| formula | symmetry | case | theory | result |
|---|---|---|---|---|
| monoclinic Ag8Al3Ga3 | Pm | ordering with Pm symmetry, 42% of pairs unlike | DFT (r2SCAN) | E_form 0.01 eV per atom |
| monoclinic Cs2HgPo2 | C2/m | - | AM05 | reciprocal of the direction-averaged inverse hole effective mass 0.546 m_0 |